Si2GeO6 (No. 21) by GGA-PBEsol (remark: doubtful: the cell and its end members may not have kept one structure) → ΔH_mix relative to SiO2 (P6222) and GeO2 (P6222) 3.111 meV per atom